Simulation summary

When VMo4 (C2/m) is calculated with r²SCAN, the mean Bader effective charge QB of V is 0.67 e and the mean Bader effective charge QB of Mo is -0.17 e.
When RbHg2TiBr8 (P-1, triclinic) is calculated with r2SCAN+U+rVV10, the size of the Ti NMR quadrupolar coupling CQ is 28.6 MHz and the highest ν_NQR(Ti) is 5.99 MHz.
When SrZnNpO5 (C2/c, monoclinic) is calculated with r²SCAN, the E_form is -2.8 eV/atom.
We ran r2SCAN+U on FeSnF6 (P-1, triclinic) and found that its stiffness matrix element C11 is 45.2 GPa, its stiffness matrix element C12 is -6.5 GPa, its stiffness matrix element C13 is 21.0 GPa, its stiffness matrix element C22 is 43.9 GPa, its stiffness matrix element C23 is 26.6 GPa and its stiffness matrix element C33 is 75.4 GPa.
We ran r²SCAN on K3LiBe2H8 (P-3m1) and found that its mean Bader basin volume V_Bader of K is 20.3 Å3, its mean Bader basin volume V_Bader of Li is 4.0 Å3, its mean Bader basin volume V_Bader of Be is 2.2 Å3 and its mean Bader basin volume V_Bader of H is 13.5 Å3.
When Mg3ZrPd12 (P4/mmm) is calculated with r²SCAN, the E_form is -0.6 eV/atom.
We ran r²SCAN on Mn2CrGeS6 (R3, rhombohedral) and found that its shear modulus is 38.9 GPa, its Young's modulus is 101 GPa, its ν is 0.30, its crystal density is 3.93 g/cm3, its bulk modulus is 83.2 GPa and its Ranganathan–Ostoja-Starzewski anisotropy index is 0.09.
When ScCo3B (Pm-3m, cubic) is calculated with r²SCAN, the DOS at EF is 0.31 per eV per atom.
We ran r2SCAN + spin-orbit coupling on Hf3Co2Zn3 (P-62m, hexagonal) and found that its Co orbital moment for magnetization along the c axis is 0.029 μB and its orbital magnetic moment of cobalt with spins along the a axis is 0.046 μB.
When Ruddlesden-Popper Sr4Fe3O10 is calculated with r2SCAN+U, the absorptive part of the interband relative permittivity at 3 eV is 7.8 and the absorptive part of the interband relative permittivity at 5 eV is 1.1.
When Cu13TiSb3S16 (P-43n) is calculated with r²SCAN, the band gap Eg neglecting spin-orbit coupling (r2SCAN) is 0.13 eV.
We ran r²SCAN on CaCu10In (Pmmm, orthorhombic) and found that its mean Bader basin volume V_Bader of Ca is 13.0 Å3, its mean Bader basin volume V_Bader of Cu is 13.9 Å3 and its mean Bader basin volume V_Bader of In is 19.1 Å3.
When BaMgNiF6 (P-31c, trigonal) is calculated with r2SCAN+U, the barium 5p occupation number per atom is 6.0, the barycentre of the filled part of the Ba 5p band referenced to the valence band edge Ev is -9.54 eV, the nickel 3d occupation number per atom is 8.1, the barycentre of the filled part of the Ni 3d band referenced to the valence band edge Ev is -1.36 eV, the fluorine 2p occupation number per atom is 5.8 and the barycentre of the filled part of the F 2p band referenced to the valence band edge Ev is -2.60 eV.
We ran r²SCAN on Ca2CuAuAs2 (P-6m2) and found that its mean Bader basin volume V_Bader of Ca is 13.8 Å3, its mean Bader basin volume V_Bader of Cu is 18.4 Å3, its mean Bader basin volume V_Bader of Au is 25.9 Å3 and its mean Bader basin volume V_Bader of As is 27.8 Å3.
We ran r2SCAN+U on Ag3Cr(PO4)2 (C2/m) and found that its E_hull is 3 meV atom⁻¹ and its crystal density is 5.66 g/cm3.
When La2Co4Ge3As (P4mm, tetragonal) is calculated with r²SCAN, the minimum cobalt–germanium bond distance d_min is 2.33 Å, the minimum cobalt–arsenic bond distance d_min is 2.34 Å, the minimum lanthanum–cobalt bond distance d_min is 3.23 Å and the minimum lanthanum–germanium bond distance d_min is 3.24 Å.